First-principles data

PBEsol run on BN (F-43m), W on B's site, neutral, 1 unpaired electron (remark: from a small supercell, whose images affect the defect strongly) finished: shortest W–N distance around W (×2) = 1.84 Å, distance from W to each of its 3rd to 4th closest N neighbors = 1.95 Å